PBEsol run on Sr2MnO3Cl(100) surface (P4/nmm), film 7.7 angstroms in thickness finished: total magnetic moment per atom = 0.57 μ_B/atom
PBEsol run on FeSi (iron monosilicide), thin film exposing the (110) face, about 14 Å thick, with manganese in place of the outermost iron finished: total magnetic moment per atom = 0.20 μ_B/atom
PBEsol run on TiCo5 (Cmmm) finished: total magnetic moment per atom = 0.89 μ_B/atom
PBEsol run on MnSe2O5(001) surface (C2/c), film 12.7 angstroms in thickness finished: total magnetic moment per atom = 0.62 μ_B/atom
r²SCAN+rVV10 run on Co3PtNi3(0001) surface (P63/m), film 10.2 angstroms in thickness finished: total magnetic moment per atom = 1.21 μ_B/atom
PBEsol run on Mn2Ga2Sn (P-3m1) finished: total magnetic moment per atom = 0.86 μ_B/atom
r2SCAN run on La2CrAl3(10-10) surface (P63/mmc), film 14.8 angstroms in thickness finished: total magnetic moment per atom = 0.53 μ_B/atom
BEEF-vdW run on Nd2CuZn4Ga3 (P-4m2) finished: total magnetic moment per atom = 0.76 μ_B/atom
r2SCAN run on Cr2O3 (chromia), thin film exposing the (010) face, thickness ≈ 8 Å (remark: not the ground state) finished: total magnetic moment per atom = 1.20 μ_B/atom
PBEsol run on Zn2VO4 (C2/m) finished: total magnetic moment per atom = 0.14 μ_B/atom
LDA run on MnFeZnAl (Pmmm) finished: total magnetic moment per atom = 1.13 μ_B/atom
rev-vdW-DF2 run on Al3NiTe4Br4 (P1) finished: total magnetic moment per atom = 0.07 μ_B/atom